Computed values

With r2SCAN, we obtain for layered lithium chromium oxide (spins ferromagnetic) (remark: doubtful: it includes the strain energy of another functional's geometry) a heat of formation of -2.44 eV/atom.